La$_{2}$Rh$_{7}$Ge$_{3}$ in P$\bar{6}$m2 by r²SCAN → ρ 9.60 g/cm³, ΔE vs. competing phases 62 meV per atom, E$_{coh}$ 5.51 eV/atom, total DOS at the Fermi energy 0.82 per eV per atom
LaGe$_{3}$ in R$\bar{3}$m by r²SCAN → formation enthalpy -0.47 eV/atom